Simulation summary

compound  symmetry  system  functional  remark  result
ferroelectric orthorhombic ZrO2  -  palladium interstitial (Pd_i), dopant-favourable growth limit, μ_Pd − μ_Pd(elemental) = 0 eV  r²SCAN with HSE06 band edges  a lower state may be missing; not checked against measurements  formation energy at the VBM for charge state +3 -1.47 eV; formation energy at the VBM for charge state +2 -0.21 eV; formation energy at the VBM for charge state +1 2.28 eV; formation energy at the VBM for charge state 0 5.10 eV; defect formation energy at mid-gap 5.03 eV
cubic Y2O3  No. 206  oxygen–hydrogen complex (O_i–H_i), charge -1, atom: O with 4 Y at 2.18 to 2.31 Å and 1 O at 2.65 Å, 2.7 Å from the defect  r²SCAN  -  ground-state partial charge on oxygen from Bader analysis -1.44 e; change in O Bader charge relative to the perfect crystal 0.03 e
zinc-doped ZrO2 in the polar Pca2_1 phase, Zn on 9.38% of cation sites with compensating V_O on 4.69% of O sites  -  fully relaxed, one Zr29Zn3O61 special quasirandom structure (SQS), single-domain, x_1 along the long axis and x_3 along P, with P referenced to fluorite  PBEsol  not checked against measurements  C44 60 GPa; C55 66 GPa; C66 85 GPa
H2S adsorbed on bare amorphous InGaZnO4  -  coverage 0.86 per nm², reacted: split into SH (on Zn) and H (on O), 1 S-H bond opened  rev-vdW-DF2//r²SCAN+rVV10  not checked against measurements; one small patch, and a learned potential made the glass; other products may be lower  reaction energy for chemisorption from the gas, with reaction at the surface (negative = exothermic) -1.81 eV
amorphous 3:2:1 indium-gallium-zinc oxide  -  In atom (neighbours O at 2.14, 2.16, 2.17 and 2.27 Å; H at 1.79 Å; nearest metal Ga at 2.98 Å; 1.79 Å from the defect) at an O vacancy holding two H (charge +2; as one H on metal and a hydroxyl; the missing O was bonded to 2 In and 1 Zn; nearest metals In at 1.9 Å, Zn at 2.3 Å, In at 2.6 Å, Ga at 2.9 Å and Ga at 3.3 Å)  r²SCAN  such values missed their lab check, which had only other elements; a learned potential made the glass  ¹¹⁵In NMR quadrupolar coupling parameter C_Q -221 MHz; electric field gradient asymmetry parameter 0.79
bare (0001) face of ruthenium  -  reaction Ru(C6H6)(chd) → Ru(chd)* + C6H6* (Ru(C6H6)(chd) = (benzene)(1,3-cyclohexadiene)ruthenium) at a full inhibitor layer of aniline (bound by aniline → C6H6N* + ½ H2; 1.9 per nm²), surface cell area 1.57 nm²  r²SCAN+rVV10  not checked against measurements; from a constrained structure, not a true saddle; the inhibitors move aside, over an unknown barrier; the top may be a constrained point on the way into the layer  ΔE‡ relative to the separated reactants 0.31 eV; TS energy on the inhibited surface relative to that on the uninhibited surface, each at its best site 3.41 eV
amorphous 1:1:4 indium-gallium-zinc oxide  -  H atom (neighbours Zn at 1.71 Å (which has 3 O), In at 1.98 Å (5 O); nearest O at 2.46 and 2.57 Å) at interstitial H (charge 0; as H on metal; nearest metals Zn at 1.7 Å, In at 2.0 Å, Zn at 2.7 Å, In at 2.8 Å and Zn at 3.2 Å)  r²SCAN  a learned potential made the glass; the structure isn't a minimum in HSE06; this form is never the stable one in HSE06  s contribution to the local spin moment in the PAW sphere 0.104 electrons
amorphous 10:1:1 indium-gallium-zinc oxide  -  O atom (bonded to 3 In and 1 Zn; 3.36 Å from the defect) at interstitial H (charge -1; as H on metal; nearest metals In at 1.8 Å, In at 2.0 Å, Ga at 3.2 Å, In at 3.3 Å and Zn at 3.5 Å)  r²SCAN  such values missed their lab check; a learned potential made the glass; usually not the lowest form at this charge  nuclear quadrupole coupling constant C_Q of ¹⁷O 1.70 MHz; electric field gradient asymmetry parameter 0.56
a-InZnO (In:Zn = 1:1)  -  Zn atom (neighbours O at 1.94, 1.97, 2.00 and 2.45 Å; H at 1.66 Å; nearest metal Zn at 2.68 Å; 1.66 Å from the defect) at interstitial H (charge 0; as H on metal; nearest metals Zn at 1.7 Å, In at 2.2 Å, Zn at 2.3 Å, In at 2.6 Å and Zn at 2.9 Å)  HSE06 on r²SCAN geometries  a learned potential made the glass; the structure isn't a minimum in HSE06; this form is never the stable one in HSE06  s contribution to the local spin moment in the PAW sphere -0.005 electrons; p-projected spin density integrated over the atomic PAW sphere 0.011 electrons; d spin density integrated over the atom's PAW sphere 0.074 electrons
a-InZnO (In:Zn = 1:5)  -  O atom (bonded to 1 In and 3 Zn at 1.94 to 2.20 Å), defect-free quenched configuration #2  LAK on r²SCAN geometries  such values missed their lab check; a learned potential made the glass; the sign means little, as η is near 1  nuclear quadrupole coupling constant C_Q of ¹⁷O 1.73 MHz
cubic SrTiO3  -  substitutional aluminum on the titanium site (Al_Ti)  r²SCAN  this charge state isn't settled  shortest Al–O separation, defect charge +1 1.80 angstrom; off-center distance of the Al dopant, charge state +1 0.24 angstrom
Ga-doped rutile TiO2 (3 Ga on Ti sites and 1 on interstitial sites per 16 f.u.)  -  lowest in energy of the arrangements tried, relaxed to σij = 0, P1 space group, indexed on the ideal rutile cell with a ≤ b  r²SCAN+rVV10  not checked against measurements; the rutile cell can't hold a distortion that may lower it; undoped rutile TiO2 comes out much too soft; includes local shifts around the defects  average a-axis polar displacement of titanium atoms 0.013 angstrom; mean polar off-centring of titanium along the b axis 0.006 angstrom; average polar displacement of Ti along c 0.016 angstrom; ionic polarization calculated from formal charges 3.1 μC/cm2
aqueous-phase hydrolysis of the In-Sb linkage by water in the In(OH)2(H2O)-SbH2 cluster representing InSb  -  neat H₂O, hydrolytic route, 3 added explicit H₂O  r²SCAN-D4/SMD//B3LYP-D4  this method missed its lab check; includes the metal's uptake of water; the metal may hold too few waters  free energy of the pre-reaction complex with respect to the isolated reactants at 25 °C -16.0 kJ mol⁻¹; Gibbs energy of the first transition state relative to the separated reactants (2 H transfers, 25 °C) 107.3 kJ/mol; free-energy change at 25 °C from the separated reactants to the intermediate with the bond unbroken and no new group besides water on the metal 56.4 kJ mol⁻¹; free energy of the product complex with respect to the isolated reactants at 25 °C 60.2 kJ mol⁻¹
reaction AlOI(g) + e⁻ → AlI(g) + O⁻(g)  -  -  ωB97M-V//ωB97X-D3(BJ)  not checked against measurements  reaction threshold energy from thermochemistry at 0 K 2.81 eV
alpha-quartz SiO2  -  hydrogen–fluorine complex (H_i–F_i), q = 0  r²SCAN  -  Bader charge of one O atom 4.2 Å from the defect center -1.62 e; Bader charge of one O atom 4.3 Å from the defect center -1.61 e; Bader charge of one O atom 4.5 Å from the defect center -1.61 e; Bader charge of one O atom 4.6 Å from the defect center -1.61 e; Bader charge of one Si atom 4.7 Å from the defect center 3.23 e; Bader charge of one Si atom 4.9 Å from the defect center 3.24 e
Sn_3/TiN(111)-Ti (clean surface, Ti-terminated)  -  most favorable adsorption geometry found, cluster unreacted with the surface  RPBE  the same calculation in r2SCAN+rVV10 missed its lab check; a much lower form may have been missed; the slab's magnetism may be an artefact  average energy per atom needed to remove all atoms of the cluster from the surface to vacuum as free atoms 3.94 eV
bixbyite In2O3  -  copper interstitial (Cu_i), in the lowest-energy configuration along its migration path  HSE06  not checked against measurements  relaxation volume in charge state +1 with the Fermi level at the valence band maximum 11.4 Å^3; V_rel (q = +1, EF = CBM) 17.4 Å^3
oxygen vacancy near the a-HfO2/a-InGa3Zn2O8 interface  -  site in the amorphous HfO2 film, 5.5 Å off interface 2, CN = 4 (Hf), electron chemical potential at the a-InGa3Zn2O8 VBM, with respect to O2 molecules  r²SCAN  one site in one model; not checked against measurements  defect formation energy E_f for q = +1 3.59 eV; defect formation energy E_f for q = 0 6.40 eV
W  No. 229  free-standing (111) slab, 3.02 nm thick,, number of atomic layers: 33, T: 300 K, transport axis: [1-21]  PBEsol on rescaled r²SCAN geometries  not checked against measurements  ballistic electrical conductance per unit width with a rigid -0.2 eV shift of the Fermi level 19.5 G₀/nm; ballistic electrical conductance per unit width with a rigid -0.1 eV shift of the Fermi level 17.5 G₀/nm; ballistic electrical conductance per unit width with a rigid +0.1 eV shift of the Fermi level 17.4 G₀/nm; ballistic electrical conductance per unit width with a rigid +0.2 eV shift of the Fermi level 18.6 G₀/nm
bare β-Si3N4(0001)  -  O atom (bonded to H and C) of intact adsorbed acetic acid, coverage 0.67 per nm²  PBEsol ΔSCF on r²SCAN+rVV10 geometries  not checked against measurements; the surface is metastable, as it has a lower form; at best metastable, as a reacted form is lower  O 1s binding energy shift relative to O bonded to H and C in gas-phase AcOH -2.12 eV
α-Al2O3  -  nickel interstitial (Ni_i)  HSE06  a lower state may be missing; this method missed its lab check  q_max (stable charge states) 3 e; lowest stable net charge -2 e
tetragonal (P42/nmc) HfO2 with La on 12.5% of the cation sites and Ta on 12.5% of the cation sites  -  stress-free, one quasi-random Hf24La4Ta4O64 cell  PBEsol  not checked against measurements; the tetragonal cell is distorted, and is tetragonal only on average  theoretical energy band gap (counting any defect levels) 3.68 eV
GeSi3  No. 115  substitutional chromium on the germanium site (Cr_Ge), atomically ordered alloy  r²SCAN with HSE06 band edges  a further charge may be stable; a charge may not be stable; this method missed its lab check  q_max (stable charge states) 0.00 e; lowest stable net charge -1 e
Al-terminated CsCl-type NiAl(100) with one adsorbed Al atom per cell  -  surface area per cell: 131 Å²  LAK + Boltzmann transport  the same calculation in r2SCAN missed its lab check on pure metals  1 - p (0 for a specular surface) 0.279; thickness-normalised excess resistivity Δρ·d for one surface of a thick film 3.15 μΩ cm nm; diffuse scattering cross section per defect 33.8 Å²; Δ(ρt)/nd with nd in nm⁻² (clean surface as reference) 3.82 μΩ cm nm